Calculated properties

## Sn3O4 in P42/mbc, self-trapped hole
r2SCAN results
energy gain upon self-trapping: 0.09 eV
trap level above the valence band edge: 0.60 eV
lattice distortion energy: 0.51 eV

## orthorhombic Te$_2$SeO$_7$ in Pmn2$_1$, small hole polaron
r2SCAN+rVV10 results
energy gain upon self-trapping: 0.43 eV
trap level above the valence band edge: 1.57 eV
lattice distortion energy: 1.14 eV
hopping barrier: 0.22 eV

## monoclinic CdSiAsP in Cc, small hole polaron
r2SCAN results
remark: no self-trapped carrier was found
energy gain upon self-trapping: 0.00 eV

## cubic Ba$_2$TiSnO$_6$ in Fm$\bar{3}$m, small hole polaron
r2SCAN results
energy gain upon self-trapping: 0.24 eV
trap level above the valence band edge: 0.93 eV
lattice distortion energy: 0.69 eV
hopping barrier: 0.05 eV